Simulation summary

Np1 Pb1 Rb2 S4 [P2/m] by r2SCAN+rVV10 -> size of the spin moment per neptunium atom with spin-orbit interaction included 2.80 μB
Au1 V1 Zn1 [Cmcm] by DFT (r2SCAN) -> size of the spin moment per vanadium atom with spin-orbit interaction included 1.76 μB